- Co adatom on pseudomorphic 2 ML Zn/Cu(111): transition-state theory on PBEsol with r²SCAN+rVV10's prefactor (remark: not checked against measurements; the added element's arrangement is assumed) per-path rate constant for hopping in the lowest-barrier direction at 25 °C 3e+09 s⁻¹, per-path rate constant for hopping in the lowest-barrier direction at 100 °C 1.1e+10 s⁻¹, per-path rate constant for hopping in the lowest-barrier direction at 250 °C 5.1e+10 s⁻¹
- isolated Ni(ads) on biaxially strained Al(111) (ε = −1.5%, compressive): transition-state theory on PBEsol with r²SCAN+rVV10's prefactor (remark: not checked against measurements; only a scale, as the barrier is under 3 kT) per-path rate constant for hopping in the lowest-barrier direction at 100 °C 2.2e+11 s⁻¹, per-path rate constant for hopping in the lowest-barrier direction at 250 °C 4.5e+11 s⁻¹, per-path rate constant for hopping in the lowest-barrier direction at 400 °C 6.8e+11 s⁻¹